First-principles data

An O atom (bonded to 1 Ga and 2 Zn; 3.67 Å from the defect) at interstitial H (charge -1; as H on metal; nearest metals In at 1.7 Å, Ga at 2.7 Å, Zn at 3.0 Å, Zn at 3.3 Å and Ga at 3.5 Å) in low-density non-crystalline InGaZnO4 (mass density 5.24 g/cm³) was studied in HSE06 on r²SCAN geometries (remark: such values missed their lab check; a learned potential made the glass; usually not the lowest form at this charge), where its quadrupole coupling C_Q of ¹⁷O equals -4.52 MHz. Within r2SCAN meta-GGA, an O atom (bonded to 3 In; 3.26 Å from the defect) at interstitial H (charge -1; as a hydroxyl; nearest metals Ga at 2.4 Å, In at 2.8 Å, In at 3.0 Å, In at 3.1 Å and In at 3.1 Å) in amorphous indium gallium zinc oxide with an atomic ratio of In:Ga:Zn = 10:1:1 (remark: such values missed their lab check; a learned potential made the glass; metals trap two of the electrons, and in HSE06 such forms are almost never as stable as charge +1; includes a lasting rearrangement of the glass) is found to have a quadrupole coupling C_Q of ¹⁷O of 5.79 MHz and a field-gradient asymmetry η of 0.30.